DFT results

| formula | symmetry | system | theory | result |
|---|---|---|---|---|
| Co4EuP3 | P4/mmm | -2% (001) biaxial strain | r²SCAN | electronic density of states near the Fermi level (within about 0.2 eV) 0.471 states/eV per atom; spin polarization around the Fermi energy 18.94 %; largest atomic spin magnetic moment 6.792 μ_B; energy difference ΔE with respect to the unstrained lattice 11.50 meV atom⁻¹; average in-plane stress (tensile positive) -6.704 GPa |
| YGe2 | P6/mmm | - | AM05 | electronic density of states near the Fermi level (within about 0.2 eV) 0.476 states/eV per atom; mean magnitude of the group velocity on the Fermi surface 6.822 10⁵ m/s |
| Pd3Si4 | R-3m | -2.4% (0001) biaxial strain | r²SCAN | electronic density of states near the Fermi level (within about 0.2 eV) 0.342 states/eV per atom; energy difference ΔE with respect to the unstrained lattice 11.73 meV atom⁻¹; average in-plane stress (tensile positive) -4.576 GPa |
| Cu6PtNi | P4/mmm | - | PBEsol+SOC | electronic density of states near the Fermi level (within about 0.2 eV) 0.526 states/eV per atom |